Computed values

ωB97X-D3(BJ) gives gaseous GeH(NH2)3⁺ (doublet, cation of: triaminogermane) a largest N-Ge-N angle of 113 degrees.